Calculated properties

| compound | space group | case | theory | remark | result |
|---|---|---|---|---|---|
| aminated monoclinic HfO₂(001) with bridging NH₂ and OH densities of 3.8 and 3.8 nm⁻² | - | etch step *Hf + *OH + HF(g) → *Hf-F + H2O(g) (HF turning OH into H2O), 1.06 nm² cell | HSE06-D3(BJ)//r2SCAN+rVV10 | not checked against measurements; the surface is metastable, as it has a lower form | activation barrier (from the adsorbed state) 0.12 eV; transition-state energy (relative to the separated reactants) -0.28 eV |
| 2H-WSe₂ | - | Ti-for-W substitution, 2H polytype, at the measured lattice, charge -2, atom: Se with 1 Ti at 2.52 Å and 2 W at 2.53 Å, 2.5 Å from the defect | r2SCAN ΔSCF | such values missed their lab check, which had only other elements | core-level Se 3d binding-energy shift (relative to the perfect crystal) -1.24 eV; initial-state part of the Se 3d shift (relative to the perfect crystal) -1.23 eV; final-state (screening) part of the Se 3d shift (relative to the perfect crystal) -0.01 eV |
| SiH₂Cl(ads) → SiH₂(ads) + Cl(ads) on Ni-terminated δ-Ni₂Si(100) (axes b < a < c) | - | - | rev-vdW-DF2 | not checked against measurements | reaction energy (each species adsorbed separately) 0.19 eV |
| gaseous FeI | - | - | r2SCAN-D4//PBE0-D3(BJ) | a ground state's spin is unsure | energy of the sextet relative to the quartet -0.9 kJ/mol |
| Lu₅Au₂Te₂ | Cmce | r2SCAN structure, axes b < c < a | DFT (PBEsol) | without dispersion, so weakly bound layers or chains may lie too far apart | ballistic conductance per area (across the (111) plane) 0.258 ×10¹⁵ S/m² |
| reaction Ru(cymene)* + O* → Ru* + cyclo[C(CH(CH3)2)CH(O)CHC(CH3)CHCH]* on Ru(0001) | - | cymene: p-cymene | r2SCAN+rVV10//rev-vdW-DF2 | the same calculation in rev-vdW-DF2 missed its lab check; the saddle is only one stage's, and another may be higher; DFT didn't follow the whole path | activation barrier from the separately adsorbed reactants 2.17 eV |
| amorphous InGaZnO4 (cooled at 270 K/ps) | - | O atom (bonded to 1 In and 2 Ga; to 2 In and 1 Ga without the defect; 2.48 Å from the defect) at an O vacancy holding two H (charge +2; as one H on metal and a hydroxyl; the missing O was bonded to 1 In, 1 Ga and 2 Zn; nearest metals Ga at 1.8 Å, Zn at 2.1 Å, In at 2.3 Å, Zn at 2.5 Å and Zn at 3.3 Å) | HSE06 on r2SCAN geometries | such values missed their lab check; a learned potential made the glass | quadrupole coupling C_Q of ¹⁷O 4.83 MHz |
| diamond cubic Si | Fd-3m | interstitial Ir, in its lowest form at each charge | HSE06 hybrid DFT | - | transition level above the valence band top at a hydrostatic volume change of -1.5% (0/-1) 0.597 eV; transition level above the valence band top at a hydrostatic volume change of +1.5% (0/-1) 0.662 eV; transition level above the valence band top at -2% biaxial strain in the (001) plane in the most favourable orientation (0/-1) 0.526 eV; transition level above the valence band top at +2% biaxial strain in the (001) plane in the most favourable orientation (0/-1) 0.539 eV; transition level above the valence band top at -1% strain under uniaxial stress along [110] in the most favourable orientation (0/-1) 0.573 eV; transition level above the valence band top at +1% strain under uniaxial stress along [110] in the most favourable orientation (0/-1) 0.631 eV |
| Zr₃Al | Pm-3m | Zr-site vacancy | r2SCAN meta-GGA | this method missed its lab check on diffusion in compounds | effective formation energy (stoichiometric crystal at 300 °C) 2.15 eV |
| single gas-phase pair of neutral Zr and Cd atoms | - | lowest electronic state found, spin-unrestricted | scalar-relativistic CCSD(T) | unlike r2SCAN's | net number of unpaired spins (0.5 Å apart) 4; net number of unpaired spins (2.8 Å apart) 2 |
| a 4-atom Cu cluster on Mo(110) | - | lowest form found, unreacted with the surface | RPBE | the same calculation in r2SCAN+rVV10 missed its lab check | binding energy per atom against isolated adatoms (positive if bound) 0.16 eV; energy to detach one atom as an isolated adatom 0.27 eV; energy per atom relative to the bulk metal -0.07 eV; binding energy per atom against free atoms (positive if bound) 3.11 eV; energy to split into adsorbed clusters of 2 and 2 atoms 0.32 eV |
| the reaction RhCp(CO)2(g) + 5 NH3(g) → Rh(s) + 5 HCN(g) + 2 CO(g) + 15/2 H2(g) | - | - | optB88-vdW//rev-vdW-DF2 | this method missed its lab check, putting depositions too far uphill | electronic reaction energy 10.78 eV; reaction free energy with each gas at 1 bar (200 °C) 3.47 eV; reaction free energy with each gas at 1 bar (300 °C) 2.33 eV; reaction free energy with each gas at 1 bar (400 °C) 1.18 eV |
| clean TiN(100) surface | - | MoCl5 adsorbed on a full inhibitor layer of butyltrihydroxysilane (bound by Si(nBu)(OH)3 → SiC4H11O3* + ½ H2; 5.6 per nm²), 1.78 nm² cell, gas at 10 Pa | transition-state theory on optB88-vdW//r2SCAN+rVV10 | not checked against measurements; its electronic state is in doubt; the adsorbed precursor is ionized, so this holds only at about one per cell; with estimated vibrations | log10 of the equilibrium fractional coverage by the intact molecule, ignoring reactions (400 °C) -6.8 |
| SiO₂(101) (α-cristobalite, 4.9 single silanols/nm²) | - | band of the Si-O stretch of O bonded to Hf and Si (mixed with the Hf-O stretch of O bonded to Hf and Si; one mode per cell) at the reacting site before the step Hf-O-H* + ZrCl4 → Hf-O-ZrCl3* + HCl (earlier: HfCl4 binds at O-H and loses Cl as HCl, then H2O replaces the grafted group's Cl with OH, releasing HCl (three times)), 1.6 nm² cell | rev-vdW-DF2 | not checked against measurements | infrared intensity (per cell, field normal to the surface) 420 km/mol |
| the gas-phase dissociative ionization e⁻ + InMe2(O2CH) → InMe(O2CH)⁺ + CH3 + 2 e⁻ | - | - | CCSD(T)//ωB97X-D3(BJ) | not checked against measurements | thermochemical threshold energy at 0 K 9.56 eV |
| reaction CuCl* + H* → Cu* + HCl* on Al-terminated θ-CuAl2(001) | - | - | RPBE//rev-vdW-DF2 | this method puts whole depositions too far uphill; the surface itself rearranges | reaction energy (each species adsorbed separately) 1.40 eV |
| amorphous In-Ga-Zn oxide (In:Ga:Zn = 1:3:2) | - | O atom (bonded to 1 Ga and 3 Zn; 3.85 Å from the defect) at interstitial H (charge +1; as a hydroxyl; nearest metals Ga at 2.3 Å, Zn at 2.4 Å, Ga at 3.3 Å, Zn at 3.3 Å and Zn at 3.4 Å) | HSE06 on r2SCAN geometries | such values missed their lab check; a learned potential made the glass; the sign means little, as η is near 1 | quadrupole coupling C_Q of ¹⁷O -2.11 MHz |
| the aqueous cleavage of the Ga-O bond of Ga(OH)2(H2O)-OIn(OH)2(H2O) (a cluster model of an oxide of In, Ga, Zn or Sn, such as IGZO or ITO) by F⁻ | - | 3 further explicit waters, etchant at 1 mol/L, a path on which the metal first binds the new group | LC-ωPBE-D3(BJ)/SMD//B3LYP-D4 | this method missed its lab check; includes the metal's uptake of water; the metal may hold too few waters; forms with a further bridge, which can be much lower, were left out | Gibbs energy of the reactant complex relative to the separated reactants (25 °C) -14.6 kJ/mol; Gibbs energy of the first transition state relative to the separated reactants (Ga-F forms, 25 °C) 15.2 kJ/mol; Gibbs energy of the intermediate relative to the separated reactants (with the bond whole and a new group other than water on the metal, 25 °C) -9.9 kJ/mol; Gibbs energy of the second transition state relative to the separated reactants (Ga-O breaks, 25 °C) 7.0 kJ/mol; Gibbs energy of the product complex relative to the separated reactants (25 °C) -4.5 kJ/mol |
| single gas-phase pair of neutral Rh and Te atoms | - | lowest electronic state found | scalar-relativistic r2SCAN | - | energy of the next electron configuration found above the lowest (0.35 Å apart) 0.34 eV; energy of the next electron configuration found above the lowest (0.45 Å apart) 0.56 eV; energy of the next electron configuration found above the lowest (0.5 Å apart) 0.24 eV; energy of the next electron configuration found above the lowest (0.6 Å apart) 0.62 eV; energy of the next electron configuration found above the lowest (0.7 Å apart) 0.27 eV; energy of the next electron configuration found above the lowest (0.8 Å apart) 0.74 eV |
| oxygen vacancy in amorphous In–Ga–Zn–O (In:Ga:Zn = 5:1:6) | - | 162-atom sample no. 3, Fermi level at the conduction band minimum, against ½O2 | HSE06 hybrid DFT | a learned potential made the glass; not checked against measurements; the highest saddle's energy is only estimated; corrected for the glass's own relaxation | lowest formation energy plus long-range migration barrier (charge +2) 2.87 eV |
| In₂O₃ in the amorphous phase | - | In atom (bonded to 6 O; to 5 O without the defect; 3.59 Å from the defect) at an O vacancy (charge 0; the missing O was bonded to 4 In; nearest metals In at 1.6 Å, In at 1.8 Å, In at 2.2 Å, In at 2.5 Å and In at 3.6 Å) | LAK on r2SCAN geometries | such values missed their lab check, which had only other elements; a learned potential made the glass | quadrupole coupling C_Q of ¹¹⁵In 123 MHz |
| amorphous phase of In-Ga-Zn-O with 5:1:3 cation stoichiometry | - | O atom (neighbours In at 2.04 Å (which has 5 O), In at 2.04 Å (5 O), In at 2.13 Å (6 O); 2.35 Å from the defect) at an O vacancy (charge +2; the missing O was bonded to 3 In and 1 Zn; nearest metals In at 2.3 Å, In at 2.7 Å, Zn at 2.7 Å, In at 2.8 Å and In at 3.4 Å) | r2SCAN with half a core hole | such values missed their lab check; a learned potential made the glass; includes a lasting rearrangement of the glass | shift of the onset of the O K-edge absorption (relative to the same atom without the defect) -0.38 eV; shift of the centroid of the O K-edge absorption (relative to the same atom without the defect) 0.25 eV |
| Rh substituting for one Al atom at a depth of 2.1 Å in Al/Ni-terminated NiAl(110) | - | - | rev-vdW-DF2 | this method missed its lab check on pure metals | substitution energy (Rh taken from solid Rh, Al returned to solid Al) 1.15 eV; segregation energy (from the like site 4.2 Å deep, negative if this site is favored) 0.04 eV |
| gaseous CrOBr3 | - | name: tribromooxochromium | ωB97M-V without VV10//ωB97X-D3(BJ) | not checked against measurements | mean static electronic polarizability 16.1 Å³ |
| alpha-GaN | - | Ge-for-N substitution, charge +1, spin 1, about C3v symmetry, nucleus: Ga with 3 N at 1.94 Å and 1 Ge at 2.26 Å, 2.26 Å from the atom with the most spin | HSE06 hybrid DFT | the isotropic part lacks core polarization | isotropic ⁶⁹Ga hyperfine coupling a -58.3 MHz; axial ⁶⁹Ga hyperfine coupling b (A∥ = a + 2b) -1.93 MHz |
| hydroxylated α-Al2O3(0001), with 15.3 bridging OH per nm² | - | Hf atom (in Br3Hf; bonded to 3 Br, and to 3 O of the surface) of the adsorbed product of the step O-H* + HfBr4 → O-HfBr3* + HBr, coverage 0.73 per nm² | PBEsol ΔSCF on r2SCAN+rVV10 geometries | not checked against measurements; the product may have lower forms; less sure for a transition metal in a compound | core-level Hf 4f7/2 binding-energy shift (relative to Hf bonded to 4 Br in gaseous HfBr4) -2.88 eV |
| polar orthorhombic (Pca21) HfO2 with Y on 6.25% of the cation sites and Ta on 6.25% of the cation sites | - | stress-free, one quasi-random Hf28Y2Ta2O64 cell | DFT-LDA | not checked against measurements | Hill bulk modulus 234 GPa; Hill shear modulus 117 GPa |
| β-Ga₂O₃ | C2/m | complex of an O self-interstitial and a H interstitial defect, charge +1, on the O site with 3 Ga at 1.84 to 1.94 Å | r2SCAN meta-GGA | - | Bader charge of O (one atom 0.7 Å from the defect's centre) -0.71 e; Bader charge of O (one atom 1.7 Å from the defect's centre) -1.33 e; Bader charge of O (one atom 1.9 Å from the defect's centre) -0.71 e; Bader charge of Ga (one atom 2.3 Å from the defect's centre) 1.92 e; Bader charge of Ga (one atom 2.4 Å from the defect's centre) 2.00 e; Bader charge of O (one atom 2.5 Å from the defect's centre) -1.30 e |
| BaI⁻ formation by electron attachment to gas-phase BaI₂ with loss of a neutral iodine atom | - | - | CCSD(T)//ωB97X-D3(BJ) | not checked against measurements | thermochemical threshold energy at 0 K 2.53 eV |
| wurtzite AlN | P63mc | interstitial H, in its lowest form at each charge | HSE06 hybrid DFT | not checked against measurements | change in formation energy at a hydrostatic volume change of -1.5% (charge +1, Fermi level at the valence band top) 108 meV; change in formation energy at a hydrostatic volume change of +1.5% (charge +1, Fermi level at the valence band top) -106 meV; change in formation energy at -2% biaxial strain in the (001) plane (charge +1, Fermi level at the valence band top) 14 meV; change in formation energy at +2% biaxial strain in the (001) plane (charge +1, Fermi level at the valence band top) 10 meV; change in formation energy at -1% strain under uniaxial stress along [100] (charge +1, Fermi level at the valence band top) -4 meV; change in formation energy at +1% strain under uniaxial stress along [100] (charge +1, Fermi level at the valence band top) 2 meV |
| dissociative ionization of gaseous HfCl₄(AsH₃) into HfCl₃(AsH₃) + Cl⁺ + 2 e⁻ by electron impact | - | - | ωB97M-V//ωB97X-D3(BJ) | not checked against measurements | thermochemical threshold energy at 0 K 18.10 eV |
| gaseous GeCl2(OMe2) | - | name: dichloro(dimethyl ether)germanium | ωB97M-V without VV10//ωB97X-D3(BJ) | not checked against measurements | mean static electronic polarizability 13.9 Å³ |